CuAsO4 in Cmcm | r2SCAN | maximum magnetic moment on an individual atom 1.00 μ_B | magnetization 0.00 T | absolute spin polarisation at the Fermi level 0.00 % | energy by which FM order is favored over the best competing order -37 meV per magnetic atom
Sc₂CoCuSn₂ in #156 | r2SCAN | maximum magnetic moment on an individual atom 1.53 μ_B | magnetization 0.00 T | absolute spin polarisation at the Fermi level 0.00 % | energy by which FM order is favored over the best competing order -77 meV per magnetic atom